{"formula": "Ir(111) (clean surface)", "case": "ordered monolayer of the thiol C6H5F9S (R-SH → RS* + ½ H2, R = 1H,1H,2H,2H-perfluorohexyl), packing density 3.14 molecules/nm², 2 per supercell", "xc": "r2SCAN+rVV10 on rev-vdW-DF2 geometries", "remark": "this kind of calculation missed its lab check; such changes were mostly too negative", "change in work function on coating [eV]": -0.52}
{"formula": "Q³ α-cristobalite SiO2(101) surface (4.9 SiOH nm⁻²)", "case": "band of the antisymmetric C-H stretch of CH3 bonded to O (4 modes per cell) at the reacting site after the step O-Hf(OMe)3* + H2O → O-Hf(OH)(OMe)2* + MeOH (earlier: Hf(OMe)4 monomer binds at O-H and loses OMe as MeOH), supercell cross-section 1.6 nm²", "xc": "PBEsol", "remark": "not checked against measurements; the product may have lower forms", "infrared intensity (per cell, field normal to the surface) [km/mol]": 19}
{"formula": "an O vacancy with added N near the interface of orthorhombic Hf0.5Zr0.5O2(100) on amorphous Al2O3", "case": "0.0 Å into the amorphous Al2O3 from interface 1", "xc": "HISS", "remark": "one site in one model; a lower structure may be missing; not checked against measurements", "passivation reaction energy (negative if exothermic) exchanging atoms with N2 molecules (Fermi level at mid-gap of orthorhombic Hf0.5Zr0.5O2) [eV]": 2.10, "passivation reaction energy (negative if exothermic) from NH3, releasing 3/2 H2 (Fermi level at mid-gap of orthorhombic Hf0.5Zr0.5O2) [eV]": 3.32}
{"formula": "amorphous In-Zn-O with In:Zn = 1:1", "case": "O atom (neighbours Zn at 1.90 Å (which has 4 O), Zn at 1.99 Å (5 O), In at 2.03 Å (4 O); 3.15 Å from the defect) at an O vacancy holding one H (charge +1; as H on metal; the missing O was bonded to 1 In and 2 Zn; nearest metals Zn at 1.8 Å, Zn at 1.9 Å, In at 2.4 Å, In at 3.4 Å and Zn at 3.5 Å)", "xc": "r2SCAN", "remark": "such values missed their lab check; a learned potential made the glass", "quadrupole coupling C_Q of ¹⁷O [MHz]": -3.39, "field-gradient asymmetry η": 0.76}